orthorhombic tantalum tungsten molybdenum silicide (TaWMo2Si8) (No. 47), +1.5% (100) biaxial strain, out-of-plane dimension fixed
functional: r2SCAN
mean nearest-neighbor separation: 2.633 Å
shortest Si nearest-neighbour distance: 2.599 Å
longest Si bond length in the first coordination shell: 2.711 Å

InGa5N6 (P3m1)
functional: PBE0@PBE
calculated lowest direct bandgap: 2.613 eV